Within HSE06, H(P) in InAl₃P₄ [P-43m, cubic] (alloy with an ordered atomic arrangement) is found to have a distance from the H atom to its nearest neighbour, Al (charge +2) of 1.77 Å, a displacement of the H atom from the lattice site (charge +2) of 0.89 Å, a distance from the H atom to its nearest neighbour, Al (charge 0) of 1.83 Å, a displacement of the H atom from the lattice site (charge 0) of 1.31 Å, a distance from the H atom to its nearest neighbour, Al (charge -1) of 1.70 Å and a displacement of the H atom from the lattice site (charge -1) of 1.27 Å.